First-principles data

LaNiAs (No. 194), (11-28) surface, spin polarisation off by r2SCAN meta-GGA -> workfunction 3.19 eV
Ag8Cu8Zn8Sn7OsSe32 (I-4) by HSEsol -> computed bandgap energy 0.83 eV